Calculated properties

quartz (O$_2$Si) in P3$_2$21, Zr$_{\mathrm{Si}}$–Zr$_{\mathrm{Si}}$ center, N↑ − N↓ equivalent to 0 μB at q = 0 and 1 μB at q = -1, higher-lying local minimum at q = -1 by HSE06 (remark: the same atoms are lower as another defect; the pair isn't bound at some charges; one vibration describes it poorly; from an extrapolated curve; such values missed their lab check) => Huang–Rhys factor in charge state -1, starting from the geometry of charge state 0 45